Simulation summary

clean Ge(001)-2x1, neutral Te atom on Ge's site, A = 1.28 nm² per surface cell by rev-vdW-DF2//r2SCAN+rVV10 (remark: r2SCAN+rVV10 missed its lab check; its electronic state is in doubt; may include the trapping of the dopant's carrier) => segregation energy from the ninth atomic layer to the third atomic layer (between the dimer rows) (negative if favourable) -0.55 eV